Computed values

Q: What does HISS give for a Si dangling bond (backed by two Si and one O) near the interface of SiO2 on Si0.75Ge0.25(001) strained to Si (0.7 Å into the Si0.75Ge0.25 from interface 2, total charge 0, reaction: Si-H + H′2 → Si-H′ + HH′) (remark: one path at one site in one model; the same calculation in HSE06 missed its lab check)?
A: The initial-state energy relative to the isolated neutral passivated site and gas-phase H2 is 0.73 eV and the transition-state energy relative to the isolated neutral passivated site and gas-phase H2 is 2.39 eV.

Q: What does DFT-r2SCAN give for O vacancy near the amorphous Al2O3/amorphous InGa3Zn2O8 interface (mixed Ga/Zn coordination (3 Ga, 1 Zn), 2.8 Å inside a-InGa3Zn2O8 from interface 2) (remark: one site in one model; one charge is only metastable; a lower structure may be missing; the same calculation in HSE06 missed its lab check)?
A: The Fermi level above the amorphous InGa3Zn2O8 VBM at which charge states +2 and +1 have equal formation energy is 2.91 eV.

Task: estimate the ωB97M-V//ωB97X-D3(BJ) result for the gas-phase dissociative electron attachment e⁻ + BCl2(OEt) → BCl(OEt)⁻ (as loosely held pieces) + Cl (remark: not checked against measurements).
Answer: thermochemical onset at 0 K 3.96 eV

Task: estimate the scalar-relativistic LDA result for a pair of neutral Be and F atoms in vacuum (lowest electronic state found, head-on collision, vs. center-of-mass energy) (remark: not checked against measurements).
Answer: r_min at 1000 eV 0.1891 Å and r_min at 3000 eV 0.0983 Å

Q: What does transition-state theory on optB88-vdW//r²SCAN+rVV10 give for the reaction toluidine → C7H8N* + H* (by N-H scission, opening one of the surface's Si-O bonds; toluidine = p-toluidine) on SiOCH, modeled as methylated amorphous SiO2 with 2.8 Si-CH3 and 1.4 OH per nm² (surface cell area 1.45 nm², p = 10 Pa) (remark: r2SCAN+rVV10 missed its lab check on sticking probabilities; one patch of a glass that a learned potential made; the slab may have a lower form; with estimated vibrations)?
A: The base-10 logarithm of the unimolecular rate constant from the adsorbed state in s⁻¹ at 250 °C is -5.5.

Task: estimate the r²SCAN+rVV10 result for the reaction HCl(g) → Cl(surface) + 1/2 H2(g) on Mo(110) + 0.5 ML O (2×1, 3-fold hollow) + 7.2 Cl(ads) per nm² (1.12 nm² slab cell) (remark: this method missed its lab check; a rebuilt layer, which a real surface needn't reach).
Answer: mean ΔE_rxn from zero up to this coverage -1.21 eV

Q: What does DFT-PBEsol give for a 3-atom Au cluster on θ-TaN(0001), with a full layer of NH in the places of the next N (unreacted with the surface) (remark: the same calculation in r2SCAN+rVV10 missed its lab check; an idealized termination)?
A: The energy of the heaped or upright form less the flat-lying form is 0.40 eV.

Q: What does DFT-HSE06 give for nitrogen vacancy near the Si3N4/Si(111) interface (within a-Si3N4, 2.9 Å beyond interface 2, first shell of 3 Si) (remark: one site in one model; one charge is only metastable; this method missed its lab check)?
A: The E(+1/0) − EV, with EV of Si is 1.25 eV, the thermodynamic transition level (+1/0), energy below the conduction band minimum of Si is -0.12 eV, the Fermi level above the amorphous Si3N4 VBM at which charge states +1 and 0 have equal formation energy is 2.57 eV and the trap level (+1/0) below EC of a-Si3N4 is 1.87 eV.

Q: What does HSE06 ΔSCF on r²SCAN geometries give for an O atom (neighbours Ga at 1.80 Å (which has 3 O), Zn at 1.94 Å (4 O), Zn at 1.95 Å (4 O); 2.91 Å from the defect) at an O vacancy holding one H (charge +1; as H on metal; the missing O was bonded to 2 Ga and 1 Zn; nearest metals Ga at 1.7 Å, Ga at 1.8 Å, Zn at 3.4 Å, Ga at 3.9 Å and In at 3.9 Å) in a-InGaZnO4 at a low density of 5.24 g/cm³ (remark: not checked against measurements; a learned potential made the glass; without the cell's charged background, about 0.2 eV higher per unit of positive charge)?
A: The ΔEB(O 1s) with respect to the pristine-film O average is -0.38 eV.

Q: What does DD-PBE0 on HSE06 geometries give for interstitial O in monoclinic ZrO2 (space group P21/c) (charge +1, spin 1/2, about C1 symmetry, nucleus: O with 1 O at 1.36 Å and 3 Zr at 2.19 to 2.79 Å, part of the defect and with the most spin) (remark: this charge is never the stable one; the sign means little, as η is near 1)?
A: The oxygen-17 quadrupole coupling constant (QCC) is 14.3 MHz.

Q: What does HSE06 on r²SCAN+rVV10 geometries give for Ca/V co-substituted AlN in the layered hexagonal phase, kept flat, with cation-site fractions of 16.7% and 8.33%, respectively (stress-free, Al36Ca8V4N48 SQS supercell, one configuration) (remark: this method missed its lab check)?
A: The calculated band gap (counting any defect levels) is 0.9 eV.

Task: estimate the r²SCAN on r²SCAN+rVV10 geometries result for an N atom (bonded to 2 H and N, and to Rh of the surface; one of 2 alike) of intact adsorbed N2H4 on bare Rh(111) (coverage 1.01 per nm²).
Answer: ground-state Bader charge of N -0.79 e, q_Bader(N) with the core hole (hole charge included) -1.00 e and core-hole-induced increase in the adsorbate's Bader electron count (overestimates CT) 0.69

Q: What does ωB97X-D3(BJ) give for gaseous PtBr(CO)⁺ (singlet, cation of: bromo(carbonyl)platinum)?
A: The Hirshfeld charge of the platinum atom is 0.64 e, the Hirshfeld charge of the bromine atom is 0.10 e and the Hirshfeld charge of the carbonyl ligand is 0.26 e.

Q: What does DFT (LDA) give for wurtzite Al0.83Sc0.17N with Lu on 16.7% of the cation sites (stress-free, one quasi-random Al32Sc8Lu8N48 cell)?
A: The κ⊥ (static, perpendicular to c, fixed strain) is 9.79 and the static dielectric constant along c at fixed strain is 13.00.

Task: estimate the HSE06 + Boltzmann transport with a constant relaxation time result for LaRh2Si2 (space group I4/mmm) (r2SCAN-relaxed structure) (remark: the same calculation in r2SCAN missed its lab check on Hall coefficients for a constant mean free path; a component's sign depends on the scattering that is assumed).
Answer: ordinary RH at 295 K (H ∥ a, low-field limit, negative if electron-like) 5.63 ×10⁻¹⁰ m³/C, 295 K low-field ordinary Hall coefficient (B along c, electrons negative, holes positive) 4.52 ×10⁻¹⁰ m³/C and 295 K ordinary Hall coeff. (low field, avg. over directions, − for electrons, + for holes) 5.26 ×10⁻¹⁰ m³/C

Q: What does rev-vdW-DF2//r²SCAN+rVV10 give for the reaction GeH4(g) → GeH3* + H* (dissociative adsorption) at two neighbouring atoms of a step's edge (bare Si and bare Si) on stepped silicon (001)-(2×1) surface, nonrebonded SB edge structure, all other surface sites capped by H (in-plane supercell area 4.73 nm²) (remark: r2SCAN+rVV10 missed its lab check on barriers; a spin crossing wasn't calculated)?
A: The forward reaction barrier from the adsorbed state is -0.08 eV, the transition-state energy relative to the separated reactants is -0.29 eV, the backward reaction barrier is 2.12 eV and the overall energy barrier (largest rise from any state to a later one) is 0.00 eV.

Task: estimate the DFT-PBEsol result for Ruddlesden-Popper Sr2TiO4 with 1 La for Sr and 1 Al for Ti in 4 formula units (lowest arrangement found, stress-free, space group Pmm2, the ideal Ruddlesden-Popper cell's axes a ≤ b) (remark: not checked against measurements; includes local shifts around the defects).
Answer: average a-axis polar displacement of titanium atoms 0.000 Å, average b-axis polar displacement of titanium atoms 0.000 Å, mean Ti polar displacement ⟨uc⟩ 0.007 Å and ionic contribution to the polarization based on formal charges 0.9 μC cm⁻²

Task: estimate the RPBE ΔSCF on r²SCAN+rVV10 geometries result for an O atom (bonded to C, and to W of the surface) of intact adsorbed CO2 on bare (110)-oriented tungsten surface (θ = 0.88 nm⁻²) (remark: its lab check passed, but had no case like this; at best metastable, as a reacted form is lower).
Answer: O 1s core-electron binding energy (CEBE) from EF on a scale anchored to one measured line 530.73 eV

Task: estimate the DFT-r2SCAN result for the Cu_Sn defect in rutile tin dioxide (minimum-energy configuration at every charge state) (remark: not checked against measurements).
Answer: relaxation volume ΔV_rel of the -1 charge state, Fermi energy at the valence band edge -4.3 Å^3 and relaxation volume in charge state -1 with the Fermi level at the conduction band minimum -12.9 Å^3

Q: What does DFT-HSE06 give for the (V_Ge + Sb_Ge) complex in germanium (Ge) (total magnetic moment 1 μB for q = -2 and 0 μB for q = -3) (remark: less sure for a partly filled level; depends on the cell's size)?
A: The (2-/3-) CTL above the VBM is 0.55 eV and the (2-/3-) CTL below the CBM is 0.24 eV.

Q: What does BEEF-vdW on rev-vdW-DF2 geometries give for an ordered monolayer of the thiol C12H26S (R-SH → RS* + ½ H2, R = dodecyl) on bare (111)-oriented copper surface (molecules packed at 4.55 per nm², 1 to a cell) (remark: this kind of calculation missed its lab check; without the metal adatoms that real thiolates bind; such changes were mostly too negative)?
A: The work function change upon coating is -0.93 eV.

Task: estimate the DFT-r2SCAN result for the Σ3 (111)[1-10] symmetric tilt grain boundary in CsCl-type NiAl.
Answer: smallest distance between two Al atoms 2.83 Å, minimum Al-Ni distance 2.34 Å and smallest distance between two Ni atoms 2.36 Å

Q: What does DD-PBE0 on HSE06 geometries give for the (V_C + V_C) complex in 3C-silicon carbide (space group F-43m) (3C polytype, charge +1, spin 1/2, about Cs symmetry, nucleus: C with 4 Si at 1.87 to 1.90 Å, 1.87 Å from the atom with the most spin, mean of 2 alike, the lower in isotropic coupling's size of 2 such)?
A: The ¹³C Fermi contact term a is 11.3 MHz, the b(¹³C) (where A∥ = a + 2b) is 2.08 MHz and the spin density integrated over the atom's Voronoi cell is 0.020 electrons.

Q: What does PBEsol on HSE06 geometries give for Zn on Ga's site in wurtzite GaN (space group P63mc) (charge 0, spin 1/2, about Cs symmetry, nucleus: N with 3 Ga at 1.91 to 1.93 Å and 1 Zn at 1.99 Å, 3.32 Å from the atom with the most spin, mean of 2 alike)?
A: The ¹⁴N Fermi contact hyperfine constant is 1.32 MHz, the ¹⁴N anisotropic hyperfine constant b (A∥ = a + 2b) is 2.40 MHz, the ¹⁴N nuclear quadrupole coupling constant is -0.81 MHz and the spin density integrated over the atom's Voronoi cell is 0.046 electrons.

Task: estimate the PBEsol on HSE06 geometries result for the Mo_Hf defect in monoclinic hafnium oxide (space group P21/c) (charge -2, spin 1, about C1 symmetry, nucleus: O with 3 Hf at 2.08 to 2.23 Å and 1 Mo at 2.29 Å, 2.29 Å from the atom with the most spin) (remark: this charge is never the stable one).
Answer: ¹⁷O hyperfine coupling (Axx + Ayy + Azz)/3 -4.95 MHz, A_dip(¹⁷O) (A∥ = A_iso + 2A_dip) -2.18 MHz, oxygen-17 quadrupole coupling constant (QCC) -1.79 MHz and spin density integrated over the atom's Voronoi cell 0.034 electrons

Q: What does RPBE//rev-vdW-DF2 give for an adlayer of SiH3 on Ru(10-15) (1.35 nm² cell) (remark: at best metastable in rev-vdW-DF2)?
A: The E_f per adsorbate at 0.7 nm⁻² (average, referenced to SiH4(g) and H2(g)) is -1.87 eV, the E_f per adsorbate at 5.2 nm⁻² (average, referenced to SiH4(g) and H2(g)) is -1.65 eV and the E_f per adsorbate at 5.9 nm⁻² (average, referenced to SiH4(g) and H2(g)) is -1.58 eV.

Q: What does LAK on r²SCAN geometries give for an O atom (bonded to 2 In and 1 Ga; 3.98 Å from the defect) at an O vacancy holding one H (charge +1; as H on metal; the missing O was bonded to 1 In and 2 Ga; nearest metals Ga at 1.9 Å, In at 2.0 Å, Ga at 2.9 Å, In at 3.1 Å and Zn at 3.3 Å) in amorphous In-Ga-Zn oxide (In:Ga:Zn = 1:2:1) (remark: such values missed their lab check; a learned potential made the glass; includes a lasting rearrangement of the glass; the sign means little, as η is near 1)?
A: The electric quadrupole coupling constant C_Q of the O-17 nucleus is 4.77 MHz.

Q: What does optB88-vdW//rev-vdW-DF2 give for the reaction SiN* → N* + Si* on Ru/Si-terminated CsCl-type RuSi(110) (remark: not checked against measurements)?
A: The ΔE_rxn (species adsorbed separately) is 0.71 eV.

Q: What does r²SCAN-D4//ωB97X-D3(BJ) give for the gas-phase ion-pair formation e⁻ + PH2(OEt) → PH2⁻ + OEt⁺ (rearranged) + e⁻ (remark: not checked against measurements)?
A: The thermochemical onset at 0 K is 8.36 eV.

Q: What does RPBE give for the Si_Pt defect in platinum (Pt) (remark: the same calculation in PBEsol missed its lab check)?
A: The relaxation volume ΔV_rel is -3.0 Å^3, the slope of the defect formation energy versus biaxial strain in the (111) plane (tensile positive) is 32 meV/% and the strain coefficient of the formation energy for uniaxial stress along [100], tension positive is 7 meV/%.

Task: estimate the r²SCAN+rVV10 result for rutile TiO2 with 3 Ga for Ti and 3 Ta for Ti in 8 formula units (one quasi-random cell, stress-free, space group Imm2) (remark: not checked against measurements).
Answer: mean distance between gallium and its coordinating neighbours 1.986 Å, shortest Ga–ligand distance 1.951 Å, effective coordination number of Ga 6, largest Ga displacement magnitude u_max from ideal positions 0.07 Å, mean distance between titanium and its coordinating neighbours 1.947 Å and shortest Ti–ligand distance 1.834 Å

Task: estimate the PBE0-D3(BJ)//ωB97X-D3(BJ) result for the gas-phase dissociative ionization e⁻ + GeF4(SMe2) → GeF4 + Me2S⁺ + 2 e⁻ (remark: not checked against measurements).
Answer: thermochemical onset at 0 K 8.96 eV